Compound & Case & Theory & Remark & Thermochemical threshold E$_{th}$(0 K) [eV] \\
\hline
gas-phase ion-pair formation e⁻ + c-C3H6 → C3H5⁺ (SMILES [CH]1CC1) (rearranged) + H⁻ + e⁻ & parent molecule: cyclopropane & CCSD(T)//ωB97X-D3(BJ) & not checked against measurements & 10.70 \\